Simulation summary

CdInAsTe (space group #160) / HSE06 / theoretical bandgap: 0.4 eV
GaB2P3 (space group Imm2) / PET-MAD-S 1.6 (machine-learned potential) / V/N: 14 Å^3/atom